Calculations on the (100) surface of BaAl2Te4 in P4/nbm (16.9 Å film) with HISS yield an E_vac − E_VBM of 6.3 eV.
Calculations on a SrCaSi(110) slab in F-43m, No. 216 (12.9 Å film) with DFT-r2SCAN yield an E_vac − E_VBM of 3.2 eV.
Calculations on a sheet of Cu2MoSe4 in I-42m, No. 121 (4 layers) with rVV10 yield an E_vac − E_VBM of 5.3 eV.
Calculations on the (010) surface of BeZnTe2 in Pna21 (4.1 Å film) with DFT-r2SCAN yield an E_vac − E_VBM of 6.0 eV.
With DFT (LDA), we obtain for the (110) facet of potassium hexafluorozirconate (K2ZrF6) in C2/c, No. 15 (11.3 Å film) an E_vac − E_VBM of 7.4 eV.
Calculations on a sheet of GeSbSe in C2/m, No. 12 (1 layer) with DFT (LDA) yield an E_vac − E_VBM of 4.7 eV.
Calculations on a Ba5P4(001) slab in Cmce, No. 64 (8.3 Å film) with DFT-r2SCAN yield an E_vac − E_VBM of 2.2 eV.
With DFT-PBEsol, we obtain for a (100) film of K2NaScF6 (about 12 Å thick) an E_vac − E_VBM of 6.8 eV.